DFT results

the gas-phase dissociative electron attachment e⁻ + HfEt(NMe2) → Hf(NMe2) + C2H5⁻ / B2GP-PLYP-D3(BJ)//ωB97X-D3(BJ) (remark: not checked against measurements; the spin-orbit correction may lower a closed shell slightly too much) / thermochemical threshold energy at 0 K 3.15 eV
CuAu-I ordered InGaAs2 (P-4m2), vacancy of As next to interstitial H, In and Ga in alternate (001) planes (the real alloy is mostly random), charge +2, atom: As with 2 Ga at 2.49 Å and 2 In at 2.66 to 2.68 Å, 4.0 Å from the defect / PBEsol ΔSCF on r2SCAN geometries (remark: such values missed their lab check; one k-point can split like atoms by about 0.3 eV) / core-level As 3d binding-energy shift (relative to the perfect crystal) 0.50 eV
(0001) face of ruthenium with 25% of its hcp hollows filled by oxygen in a 2×2 superstructure, surface Ru atom (bonded to 9 Ru, and to Cl of the adsorbate; 1.2 Å below the adsorbate-free surface's top heavy atom) beside intact adsorbed BCl3, coverage 0.99 × 10¹⁴ cm⁻² / r2SCAN on r2SCAN+rVV10 geometries (remark: at best metastable, as a reacted form is lower) / Bader charge of Ru (ground state) 0.10 e / Bader charge of Ru (with the core hole, counting its charge) -0.19 e
amorphous In-Ga-Zn oxide (In:Ga:Zn = 1:1:2), O atom (bonded to 2 In, 1 Ga and 1 Zn; 3.94 Å from the defect) at an O vacancy (charge 0; the missing O was bonded to 1 In, 1 Ga and 2 Zn; nearest metals Zn at 1.6 Å, Zn at 1.7 Å, In at 2.1 Å, Ga at 2.9 Å and Ga at 3.7 Å) / HSE06 on r2SCAN geometries (remark: such values missed their lab check; a learned potential made the glass; includes a lasting rearrangement of the glass) / quadrupole coupling C_Q of ¹⁷O 2.37 MHz
cobalt (P6_3/mmc, hexagonal), B interstitial migration, FM state, at the energy maximum along the 3D migration path, B 3-fold coordinated to Co / RPBE / shortest B-Co distance 1.82 Å / distance of B from the nearest ideal Co site 1.45 Å / length of B's hop 2.03 Å
oxygen-deficient antipolar Pbca Hf0.5Zr0.5O2 with cation fractions of 6.25% Y and 6.25% Ga compensated by vacancies at 3.12% of the oxygen positions, relaxed lattice parameters and positions (zero stress), one Hf14Zr14Y2Ga2O62 SQS, no configurational averaging / LDA (remark: not checked against measurements) / energy relative to the polar Pca21 phase 3.4 meV per formula unit
the reaction CH3C(C)NCHC* → CH2C(C)NCHC* + H* on Ni(111) / r2SCAN+rVV10//rev-vdW-DF2 (remark: not checked against measurements) / reaction energy (each species adsorbed separately) 0.56 eV
the reaction cyclo[CH(SiCl3)CHCHCHCH]* → (Cp)* + SiCl3* on Si-terminated C54-TiSi2(111) / harmonic transition-state theory on rev-vdW-DF2 (remark: this method missed its lab check on barriers; the surface itself rearranges; a lower path, on which other bonds change too, may exist) / log10 of the backward rate constant in s⁻¹ (300 °C, per site at unit coverages) -2.9
bare Ir(111), N atom (bonded to 2 N, and to Ir of the surface) of intact adsorbed benzotriazole, coverage 0.98 per nm² / PBEsol ΔSCF on r2SCAN+rVV10 geometries (remark: its lab check passed, but had no case like this) / core-level N 1s binding energy (from the Fermi level, calibrated to one measured line) 399.45 eV
Co(CH2CHCH2)/CoSi(100) adsorption system (Co/Si-terminated, 8.5 SiCl/nm² preadsorbed), lateral cell area: 1.17 nm² / rev-vdW-DF2 (remark: the search may have missed a lower arrangement of the layer) / net Bader charge on the adsorbate -0.97 e / work function change on adsorption -0.26 eV / highest harmonic wavenumber of the adsorbate 3135 cm-1
amorphous SiO2 surface with Si-CH3 species at an areal density of 4.1 nm⁻², O atom (in C4H8O; bonded to C, and to Si of the surface) of reacted butanal (turned into C5H11O (with CH3 from the slab, on Si)), coverage 0.69 × 10¹⁴ cm⁻² / HSE06 ΔSCF on r2SCAN+rVV10 geometries (remark: its lab check passed, but had no case like this; one small patch, and a learned potential made the glass; other products may be lower) / core-level O 1s binding energy (from the vacuum level of the adsorbate-free surface, calibrated to one measured line) 536.70 eV / core-level O 1s binding-energy shift (relative to the substrate's own line) -0.58 eV
2×1-reconstructed Si(001), otherwise Cl-terminated, reaction SiH2I2(g) → SiH2I* + I* (dissociative adsorption) at the two atoms of one dimer (bare Si and bare Si), lateral cell area of 2.36 nm² / HSE06-D3(BJ)//r2SCAN+rVV10 with a ωB97M-V cluster correction (remark: r2SCAN+rVV10 missed its lab check on barriers) / activation barrier (from the adsorbed state) 0.14 eV / transition-state energy (relative to the separated reactants) -0.97 eV / reverse barrier 1.70 eV